We ran optB88-vdW on the (010) surface of Ti6CN5 in C2/m (9.0 Å film) and found that its electron work function is 3.1 eV.
When phi-AgIn2 in I4/mcm is calculated with PBE (remark: doubtful), the DOS within ~0.4 eV of EF is 0.418 states/eV per atom.
When the (11-20) face of trigonal TiMoC in P3m1 (6.0 Å slab) is calculated with PBE, the average distance from each atom to its closest neighbor is 2.050 angstrom, the distance between the top and bottom atomic planes of the slab is 4.532 angstrom and the shortest interatomic distance is 1.978 angstrom.
When the (100) surface of Li2CaSiO4 in I-42m (12.6 Å film) is calculated with PBEsol, the conduction band minimum below the vacuum level is 3.0 eV.